Simulation summary

At the r²SCAN + T-matrix level, In on C's site in 4H-SiC [P63mc] (4H polytype, hexagonal (h) C site, charge +2, 3 unpaired electrons) (remark: not checked against measurements; the defect's scattering is probably a little low; a weak resonance can come from the cell's size; leaves out scattering by the defect's spin or reorientation) shows a resonant phonon-scattering frequency of 3.0 THz.